According to PBEsol on HSE06 geometries, the C–Ca complex (C_O–Ca_Hf) in m-HfO2 (charge 0, spin 1, on the O site with 3 Hf at a mean 2.08 Å, about C1 symmetry, nucleus: O with 3 Hf at 2.02 to 2.10 Å, 2.67 Å from the atom with the most spin) has a Fermi contact hyperfine coupling a_iso of ¹⁷O of -9.80 MHz, an A_dip(¹⁷O) (A∥ = A_iso + 2A_dip) of -4.32 MHz and an integrated spin magnetization in the atom's Voronoi volume of 0.060 electrons. At the RPBE//r2SCAN+rVV10 level, the reaction In* + 3 F* + H2O(g) → In vacancy + InF2(OH)(g) + HF(g) at a top In atom (originally bonded to 3 O and 3 F) on In2O3(111) (bixbyite, Ia-3, fluorinated surface, 3.4 F/nm²) (simulation cell with a 1.78 nm² cross-section parallel to the surface) (remark: r2SCAN+rVV10 missed its lab check on which materials etch) shows an overall ΔE per removed atom of 4.12 eV. At the r2SCAN level, a substitutional S at the N dangling-bond site (two Si back-bonds) close to the interface of Si2N2O and Si(001) (within non-crystalline Si2N2O, 0.4 Å from interface no. 1) (remark: one site in one model; one charge is only metastable; the defect moves or rebonds away from this site; the same calculation in HSE06 missed its lab check) shows a thermodynamic charge-state transition energy (+2/0) from the top of the silicon valence band of -0.37 eV. At the r2SCAN level, brittle cleavage parallel to the (111) crystallographic plane of AlP (space group F-43m) (complementary Al- and P-terminated surfaces, initial interplanar distance 2.37 Å at the cleavage plane) shows a bonds cut per unit area of the cleavage plane of 7.7 per nm² and a constrained (uniaxial-strain) modulus M normal to the plane of 181 GPa. According to r2SCAN+rVV10, the etch step CF4(g) → CF3 (on 1 O and 1 Ti) + F (on 1 Ti), with the surface's Ti-O parted (CF4 breaking its C-F bond) on bare anatase TiO2(001) surface (simulation cell with a 1.28 nm² cross-section parallel to the surface) (remark: the saddle covers only a later part of the step; the surface is metastable, as it has a lower form) has a ZPVE correction to the activation barrier from the adsorbed state of -0.02 eV and a change in zero-point energy from the separated reactants to the transition state of 0.00 eV. According to r2SCAN, the As–O complex (As_Ge–O_i) in diamond-cubic Ge (at the measured lattice, charge +1, C1 symmetry, local vibrational mode: the 2nd highest of 2) has an isotopic shift in harmonic frequency when the defect's ¹⁶O is replaced by ¹⁸O of -13.7 1/cm. At the HSE06 level, the N–H complex (N_B–H_i) in h-BN (at the measured lattice, charge 0, spin 1/2, about Cs symmetry, nucleus: N with 2 N at 1.40 Å, part of the defect and with the most spin) shows a ¹⁴N isotropic hyperfine coupling constant of 42.2 MHz, a nitrogen-14 anisotropic hyperfine parameter (A∥ − a)/2 of 40.2 MHz, a ¹⁴N NQCC of 4.59 MHz, an EFG asymmetry parameter η of 0.61, an integrated spin magnetization in the atom's Voronoi volume of 0.660 electrons and a Ns↑ − Ns↓ in the atom's PAW sphere of 0.023 electrons. At the r2SCAN level, an O atom (bonded to 1 Ga and 3 Zn at 1.87 to 2.05 Å) in amorphous InGaZnO4 generated with a cooling rate of 3 K/ps (defect-free, melt-quenched sample 6) (remark: such values missed their lab check; a learned potential made the glass) shows a ¹⁷O quadrupole coupling C_Q (eQV_zz/h) of -2.87 MHz and an EFG asymmetry parameter η of 0.77. According to ωB97X-D3(BJ), the gas-phase ligand exchange Rh(acac)(cod) + SiH(CH3)3 → RhH(cod) + Si(CH3)3(OC(CH3)(CHC(CH3)(O))) (acac: acetylacetonate, cod: 1,5-cyclooctadiene) has a r(Rh–H) for the bond formed in the first product of 1.59 Å, a MBO(Rh–H) for the new bond in the first product of 0.89, a net atomic charge of Rh in the first product by Hirshfeld partitioning of 0.26 e, an interatomic distance R(Si-O) of the newly created bond in the second product of 1.68 Å, a Mayer bond order (MBO) of the newly formed Si–O bond in the second product of 1.01 and a Hirshfeld atomic charge of Si in the second reaction product of 0.45 e. According to rev-vdW-DF2, an ordered monolayer of the phosphonic acid C11H23O3P (R-PO(OH)2 → RPO3H* + ½ H2, R = undec-10-enyl) on clean nickel (111) surface (molecular coverage 4.81 nm⁻², 1 per periodic cell) (remark: this kind of calculation missed its lab check; such tilts were far too large) has a tilt angle of the tails relative to the surface normal of 19 degrees. According to HSE06 on r2SCAN geometries, a Ga atom (bonded to 4 O; 2.71 Å from the defect) at interstitial H (charge +1; as a hydroxyl; nearest metals Ga at 2.4 Å, Zn at 2.4 Å, Ga at 2.7 Å, Ga at 2.7 Å and Zn at 2.9 Å) in amorphous Ga-Zn oxide (Ga:Zn = 1:1) (remark: such values missed their lab check; a learned potential made the glass; includes a lasting rearrangement of the glass) has a ⁷¹Ga quadrupolar coupling constant C_Q of 14.0 MHz. According to transition-state theory with Eckart tunneling on PBE0-D3(BJ)//ωB97X-D3(BJ), Sn(OH)Cl3 + H2O → Sn(OH)2Cl2 + HCl (gas-phase protonolysis) (remark: the same calculation in ωB97M-V missed its lab check on rates) has a log10 rate constant (cm3 molecule-1 s-1, 100 °C, high-P limit) of -20.6, a log10 rate constant (cm3 molecule-1 s-1, 200 °C, high-P limit) of -19.2, a log10 rate constant (cm3 molecule-1 s-1, 300 °C, high-P limit) of -18.2 and a log10 rate constant (cm3 molecule-1 s-1, 400 °C, high-P limit) of -17.5. At the DD-r2SCAN level, the Sn–vacancy complex (Sn_In–Va_In) in zinc-blende InP (energetically preferred configuration in each charge state) shows a lowest principal elastic dipole moment at charge -1 and EF = Ev (positive sign: defect expands the lattice) of -9.6 eV, an elastic dipole P_mid (intermediate eigenvalue, positive for outward expansion of the crystal), charge -1, EF = VBM of -6.2 eV and a largest elastic dipole eigenvalue at charge -1, Fermi energy at the valence-band maximum (positive if the lattice expands) of -5.6 eV. At the harmonic transition-state theory on r2SCAN+rVV10//rev-vdW-DF2 level, the Rh(acac)3* → Rh(acac)2* + acac* step on rhodium (211) bearing 5.6 adsorbed NH per nm² (1.78 nm² cell, acac: acetylacetonate) (remark: the same calculation in rev-vdW-DF2 missed its lab check on clean surfaces' barriers; any barrier to entering the layer is left out; DFT didn't follow the whole path; the slab's lower magnetic state isn't used; may be too fast, as any rise to the separated fragments isn't counted) shows a log10(reaction probability per collision from the gas) at 300 °C, site blocking by the layer ignored of -3.3. At the r2SCAN+rVV10//rev-vdW-DF2 level, the surface reaction ZrBr4* + AlH2* → AlH2Br* + ZrBr3* on an Al-terminated (110) slab of D0_23 ZrAl3 (remark: the same calculation in rev-vdW-DF2 missed its lab check) shows an activation barrier from reactants adsorbed at infinite separation of 0.43 eV. According to optB88-vdW//rev-vdW-DF2, MoH2* → MoH* + H* on the Mo/Si-terminated (110) surface of tetragonal MoSi2 (remark: the same calculation in rev-vdW-DF2 missed its lab check) has a reaction barrier measured from the adsorbed reactant of 0.95 eV. According to PBEsol on HSE06 geometries, an Os-for-Ti substitution (Os_Ti) in tetragonal SrTiO3 (charge +2, spin 1, about C1 symmetry, nucleus: O with 1 Os at 1.87 Å, 1 Ti at 2.15 Å and 2 Sr at 2.72 to 2.73 Å, 1.87 Å from the atom with the most spin, mean of 2 alike) (remark: some of the distortion may be the host's own) has a Fermi contact hyperfine coupling a_iso of ¹⁷O of -0.78 MHz, an A_dip(¹⁷O) (A∥ = A_iso + 2A_dip) of -8.63 MHz, a ¹⁷O quadrupolar coupling constant CQ of 2.52 MHz and an integrated spin magnetization in the atom's Voronoi volume of 0.107 electrons. According to r2SCAN on HSE06 geometries, Be on Ga's site next to In on Ga's site in wurtzite GaN (space group P63mc) (charge 0, spin 1/2, about C1 symmetry, nucleus: Be with 3 N at 1.68 to 1.72 Å, part of the defect, 2.67 Å from the atom with the most spin) has an isotropic ⁹Be HFCC a_iso of 1.47 MHz, a ⁹Be anisotropic hyperfine parameter b (A∥ = a + 2b) of -0.44 MHz, a ⁹Be quadrupole coupling constant of 2.03 MHz and an integrated spin magnetization in the atom's Voronoi volume of 0.001 electrons. At the RPBE on rescaled r2SCAN geometries level, an isolated 4.06 nm thick (110) slab of ScAl (space group Pm-3m) (conduction along [001] at 300 K, 17 atomic planes thick) (remark: not checked against measurements) shows a width-normalized ballistic conductance of 19.5 G₀/nm, an area-specific ballistic conductance G_bal/A of 0.369 ×10¹⁵ S/m², a conductance per unit cross section relative to bulk in the ballistic limit of 0.973 and a CRTA conductivity divided by the bulk value at identical τ of 0.881. At the r2SCAN level, IrSi(100) (space group Pnma) (MnP-type structure, axes b < a < c, 16.6 Å slab, with a stepped cut in a cell of 6.50 × 7.06 Å at 63°, on one of the slab's two faces, for the Ir atom 0.64 Å below the outermost atom) shows a Bader charge of -1.14 e and a nearest Ir–Si separation of 2.316 Å. According to HISS, the Ge dangling bond backed by Si_2Ge, with added F, in the interface region of SiO2 on a strain-relaxed Si0.75Ge0.25(001) substrate (at a depth of 1.4 Å in the Si0.75Ge0.25 from interface 1) (remark: one site in one model; the site was built around H, so may be tight; a lower structure may be missing; not checked against measurements) has a binding energy of F relative to a free F atom (positive if bound), charge state 0 before and after binding of 4.57 eV, a binding energy of F in the p-type limit (EF at the Si0.75Ge0.25 VBM, free-atom reference, positive if bound) of 4.29 eV, a binding energy relative to an isolated F atom with the Fermi level at midgap of Si0.75Ge0.25 (positive = bound) of 4.57 eV and a BE w.r.t. free F atom (positive = bound, EF at Si0.75Ge0.25 CB edge) of 4.39 eV. According to HSE06, 2O_Se (adjacent sites, opposite Se planes) in freestanding 1L 2H-MoSe2 (remark: a lower bound, as the guest's own compounds aren't counted; not checked against measurements) has a neutral defect formation energy (Mo-rich, O from O2 gas) of -4.84 eV and a neutral defect formation energy (Se-rich, O from O2 gas) of -2.53 eV. According to collision-limit rate theory on CCSD(T)//ωB97X-D3(BJ), the gas-phase ligand exchange Zr(CH3)Cl3 + Al(CH3)3 → Zr(CH3)2Cl2 + Al(CH3)2Cl (remark: not checked against measurements; no saddle was found, and the real rate may be far lower) has an upper limit to log₁₀ k at 100 °C (high-pressure limit, k in cm³ molecule⁻¹ s⁻¹) of -12.4, an upper limit to log₁₀ k at 200 °C (high-pressure limit, k in cm³ molecule⁻¹ s⁻¹) of -11.5, an upper limit to log₁₀ k at 300 °C (high-pressure limit, k in cm³ molecule⁻¹ s⁻¹) of -11.0 and an upper limit to log₁₀ k at 400 °C (high-pressure limit, k in cm³ molecule⁻¹ s⁻¹) of -10.6. At the r2SCAN level, a Zn atom (bonded to 4 O; 2.59 Å from the defect) at interstitial H (charge +1; as a hydroxyl; nearest metals Zn at 2.4 Å, Zn at 2.4 Å, Zn at 2.4 Å, Zn at 2.6 Å and In at 2.7 Å) in amorphous oxide with a metal composition of In:Ga:Zn = 1:1:4 (remark: such values missed their lab check; a learned potential made the glass; includes a lasting rearrangement of the glass) shows a ⁶⁷Zn NQCC (C_Q) of 26.3 MHz and an EFG asymmetry parameter η of 0.53.